Calculations on stannite SnCdCu₂Se₄ with r²SCAN yield a dω/dP of the highest-frequency phonon of 5.4 cm-1/GPa, a −d ln ω_max/d ln V of 1.43, a minimum mode Grüneisen parameter γ_min (ω ≥ 50 cm-1) of -0.4 and an elastic bulk modulus of 61 GPa. Calculations on Sc₂TeO₆ [P321, #150] with r²SCAN yield a dω/dP of the highest-frequency phonon of 4.9 cm-1/GPa, a −d ln ω_max/d ln V of 1.06, a minimum mode Grüneisen parameter γ_min (ω ≥ 50 cm-1) of -0.6 and an elastic bulk modulus of 168 GPa. With r²SCAN, we obtain for Sc₅Ge₃ [P6₃/mcm, #193] a dω/dP of the highest-frequency phonon of 5.0 cm-1/GPa, a −d ln ω_max/d ln V of 1.44, a minimum mode Grüneisen parameter γ_min (ω ≥ 50 cm-1) of 0.2 and an elastic bulk modulus of 89 GPa. With r²SCAN, we obtain for MnPt2 [I41/amd] a dω/dP of the highest-frequency phonon of 2.2 cm-1/GPa, a −d ln ω_max/d ln V of 1.99, a minimum mode Grüneisen parameter γ_min (ω ≥ 50 cm-1) of 1.99 and an elastic bulk modulus of 205 GPa. Calculations on Ba₃BO₃As [P6₃/mmc, #194] with r²SCAN yield a dω/dP of the highest-frequency phonon of 7.6 cm-1/GPa, a −d ln ω_max/d ln V of 0.29, a minimum mode Grüneisen parameter γ_min (ω ≥ 50 cm-1) of -0.1 and an elastic bulk modulus of 46 GPa. Calculations on Mn₂SiSe₄ [Pnma, #62] with r²SCAN yield a dω/dP of the highest-frequency phonon of 5.0 cm-1/GPa, a −d ln ω_max/d ln V of 0.58, a minimum mode Grüneisen parameter γ_min (ω ≥ 50 cm-1) of 0.1 and an elastic bulk modulus of 51 GPa. Calculations on Fe₄CaRbAs₄ [P4/mmm, #123] with r²SCAN (remark: In frozen waves, with the same functional and other k-points, the mode nearest to the one at 94 cm⁻¹ lies at 105, so that frequency is doubtful) yield a dω/dP of the highest-frequency phonon of 4.5 cm-1/GPa, a −d ln ω_max/d ln V of 0.76, a minimum mode Grüneisen parameter γ_min (ω ≥ 50 cm-1) of 0.58 and an elastic bulk modulus of 46 GPa. Calculations on MgPtSi [Pnma] with r²SCAN yield a dω/dP of the highest-frequency phonon of 6.1 cm-1/GPa, a −d ln ω_max/d ln V of 2.00, a minimum mode Grüneisen parameter γ_min (ω ≥ 50 cm-1) of 1.3 and an elastic bulk modulus of 128 GPa. Calculations on Ag₃O [P-31m, #162] with r²SCAN yield a dω/dP of the highest-frequency phonon of 5.9 cm-1/GPa, a −d ln ω_max/d ln V of 1.85, a minimum mode Grüneisen parameter γ_min (ω ≥ 50 cm-1) of 0.7 and an elastic bulk modulus of 111 GPa. With r2SCAN+rVV10, we obtain for CaSn2F6 [P-1] a dω/dP of the highest-frequency phonon of 3.4 cm-1/GPa, a −d ln ω_max/d ln V of 0.19, a minimum mode Grüneisen parameter γ_min (ω ≥ 50 cm-1) of -0.17 and an elastic bulk modulus of 27 GPa. Calculations on In₂Ca [P6₃/mmc, #194] with r²SCAN yield a dω/dP of the highest-frequency phonon of 7.0 cm-1/GPa, a −d ln ω_max/d ln V of 1.61, a minimum mode Grüneisen parameter γ_min (ω ≥ 50 cm-1) of 0.7 and an elastic bulk modulus of 44 GPa. With r²SCAN, we obtain for ZnO [R3m, #160] a dω/dP of the highest-frequency phonon of 4.7 cm-1/GPa, a −d ln ω_max/d ln V of 1.26, a minimum mode Grüneisen parameter γ_min (ω ≥ 50 cm-1) of -1.7 and an elastic bulk modulus of 150 GPa. As measured, ZnO (P63mc) has a bulk modulus of 139.4 GPa (adiabatic). Calculations on Fe₂SrOS₂ [Pmmn, #59] with r²SCAN yield a dω/dP of the highest-frequency phonon of 6.9 cm-1/GPa, a −d ln ω_max/d ln V of 0.64, a minimum mode Grüneisen parameter γ_min (ω ≥ 50 cm-1) of 0.5 and an elastic bulk modulus of 60 GPa. With r²SCAN, we obtain for Y₂Se₂S [Cmcm, #63] a dω/dP of the highest-frequency phonon of 6.5 cm-1/GPa, a −d ln ω_max/d ln V of 1.50, a minimum mode Grüneisen parameter γ_min (ω ≥ 50 cm-1) of 0.9 and an elastic bulk modulus of 74 GPa. Calculations on BaSb₂Xe₅F₂₂ [Fmmm, #69] with r²SCAN yield a dω/dP of the highest-frequency phonon of 3.2 cm-1/GPa, a −d ln ω_max/d ln V of 0.09, a minimum mode Grüneisen parameter γ_min (ω ≥ 50 cm-1) of -0.03 and an elastic bulk modulus of 17 GPa. Calculations on InI [Cmcm, #63] with r2SCAN+rVV10 yield a dω/dP of the highest-frequency phonon of 8.7 cm-1/GPa, a −d ln ω_max/d ln V of 1.90, a minimum mode Grüneisen parameter γ_min (ω ≥ 50 cm-1) of 1.0 and an elastic bulk modulus of 19 GPa.